Calculated properties

compound  system  method  valence band maximum below the vacuum level [eV]
SrO  (001) film, about 13 Å thick, with Mn for the outermost Sr  PBEsol  5.03